Task: estimate the HSE06 result for a P–H defect pair (P$_\text{C}$–H$_\text{i}$) in 4H-silicon carbide (space group P6$_{3}$mc).
Answer: pairing energy for Fermi level at the valence band maximum (positive if bound) -0.34 eV, pairing energy for Fermi level in the middle of the gap (positive if bound) 0.53 eV, pairing energy for Fermi level at the conduction band minimum (positive if bound) 0.93 eV and pairing energy for neutral defects (positive if bound) 2.87 eV

Q: What does PBE0 give for a Mg–S defect pair (Mg$_\text{Al}$–S$_\text{N}$) in aluminum nitride?
A: The pairing energy for (Mg$_\text{Al}$-S$_\text{N}$)$^{1+}$ from Mg$_\text{Al}^{0}$ + S$_\text{N}^{1+}$ (positive if bound) is 0.35 eV and the pairing energy for (Mg$_\text{Al}$-S$_\text{N}$)$^{0}$ from Mg$_\text{Al}^{1-}$ + S$_\text{N}^{1+}$ (positive if bound) is 0.74 eV.

Task: estimate the HSE06 result for Al on Zr's site next to interstitial F in monoclinic ZrO2 (space group P21/c) (remark: Al_Zr–F_i can rearrange into a lower defect; F_i can rearrange into a lower defect).
Answer: pairing energy for Fermi level in the middle of the gap (positive if bound) 0.14 eV and pairing energy for Fermi level at the conduction band minimum (positive if bound) 0.14 eV

Task: estimate the HSE06 result for an Al–Si defect pair (Al$_\text{Hf}$–Si$_\text{Hf}$) in ordered Hf$_{0.5}$Zr$_{0.5}$O$_{2}$ (space group Pc) (an ordered alloy) (remark: the host may rearrange around Al_Hf–Si_Hf(+2); the host may rearrange around Al_Hf(+1)).
Answer: pairing energy for Fermi level at the host's own trapped hole's level (positive if bound) 0.63 eV